Simulation summary

| Formula | Symmetry | Functional | Result |
|---|---|---|---|
| D022 Pd3Tl | - | r²SCAN | DOS asymmetry about the Fermi level (excess of states just below over just above) 16 %; min(DOS just below E_F, DOS just above E_F) 0.32 per eV per atom |
| Ge1 Mo1 Se5 | P1, #1 | r2SCAN+rVV10 | magnetic moment 0.00 Bohr magnetons per atom |